Formula & Space group & System & Method & Remark & Surface energy [J/m2] \\
\hline
bunsenite (NiO) & - & (110)-oriented surface, 4.5 Å slab & optB86b-vdW & not the ground state; doubtful: it includes the strain energy of another functional's geometry & 1.24 \\
ScGaAl2P4 & P4/mmm & (110) surface, 5.2 Å film & r2SCAN+rVV10 & - & 0.66 \\
TaScC$_{2}$(11-20) surface & R-3m & 7.9 Å slab & r2SCAN+SOC & doubtful: it includes the strain energy of another functional's geometry & 3.40 \\
PbCdPt(110) surface & F-43m & 11.5 Å slab & MACE-MPA-0 (machine-learned potential) & - & 0.53 \\